Ti6C in P-31m (on the lattice of Sc6C) was studied in r2SCAN, where its average nearest-neighbor distance equals 2.138 angstrom and its average distance from the Ti site to the atoms in its nearest-neighbour shell equals 2.138 angstrom.